## VCr(111) surface [Fd-3m], 6.6-Å-thick slab
r2SCAN results
vacuum work function: 4.23 eV

## AlB2-type yttrium disilicide(10-11) surface, 13.1-Å-thick slab
r2SCAN results
vacuum work function: 4.05 eV
lab value: YSi2 (phase not stated): work function = 3.26 eV

## HfNb2Te6 [C2/m], two-dimensional (2D) nanosheet, 1-layer-thick film
rVV10 results
vacuum work function: 4.90 eV

## YNi2CuGa4(11-20) surface [R-3m], 8.1-Å-thick slab
r2SCAN results
vacuum work function: 4.29 eV

## Ni6AuZn5(001) surface [P2/m], 6.2-Å-thick slab
r2SCAN results
remark: doubtful: the cell's symmetry or starting geometry may have kept it from a lower structure
vacuum work function: 4.86 eV

## EuGa2Al2(100) surface [I4/mmm], 4.2-Å-thick slab
r2SCAN results
vacuum work function: 3.95 eV

## LiMoOsAl(110) surface [F-43m], 6.4-Å-thick slab
r2SCAN results
vacuum work function: 4.05 eV

## BaIrNiSi2 [I-4m2], (100) surface, 8.0 Å film
r²SCAN+rVV10 results
vacuum work function: 3.24 eV

## Ti2PtSi2(100) surface [P4/mbm], 15.4-Å-thick slab
MGGAC results
vacuum work function: 4.05 eV

## Cu2Sn3, thin (0001)-oriented layer, thickness of about 8 Å, with substitution of the outermost Cu by Au
r2SCAN results
vacuum work function: 4.29 eV

## MoIr8, thin (100)-oriented layer, slab thickness ca. 8 Å, Miller indices {110} in the underlying cubic lattice, Pt substitution at the outermost Ir positions
r2SCAN results
vacuum work function: 5.22 eV

## PtNi2Cu3(11-20) surface [P3m1], 3.9-Å-thick slab
HSE06 results
remark: doubtful
vacuum work function: 4.36 eV

## tetragonal GeP [I4mm], (110) surface, 12.5 Å film
PBEsol results
remark: doubtful
vacuum work function: 4.51 eV

## Y2Pd2Cu3(001) surface [C2/m], 11.8-Å-thick slab
PBEsol results
vacuum work function: 4.16 eV

## ordered In0.6Al0.4P(010) surface [C2/m], 7.5-Å-thick slab
HSE12+SOC results
remark: doubtful: this k-mesh is coarse for a metal
vacuum work function: 4.96 eV

## HfSbTe [Immm], (100) surface, 9.6 Å film
TM results
vacuum work function: 4.24 eV

## NiCu4Al5(110) surface [P4/mmm], 8.3-Å-thick slab
PBEsol results
vacuum work function: 4.63 eV

## Zr4NiZn3(110) surface [P4/mmm], 9.2-Å-thick slab
PBEsol results
vacuum work function: 4.03 eV

## Ti3TaW4 [Cmm2], (010) surface, 9.0 Å film
r2SCAN results
vacuum work function: 4.77 eV

## Nb5Mo4 [I4/mmm], (110) surface, 20.4 Å film
BEEF-vdW results
vacuum work function: 4.64 eV

## PdNiSb(110) surface [F-43m], 10.4-Å-thick slab
PBEsol results
vacuum work function: 4.77 eV

## Ag2CuSnTe4(100) surface [I-42m], 9.2-Å-thick slab
BEEF-vdW results
vacuum work function: 5.03 eV

## zirconium silicon telluride (ZrSiTe) [P4/nmm], two-dimensional (2D) nanosheet, 1-layer-thick film
r²SCAN+D3(BJ) results
remark: doubtful
vacuum work function: 4.85 eV

## Au3InSbBi(010) surface [P21/m], 4.1-Å-thick slab
GAM results
vacuum work function: 4.13 eV